Computed values

r2SCAN+D3(BJ) gives BiSbSe2Te (R3m) a volume of 30 Å³ per atom.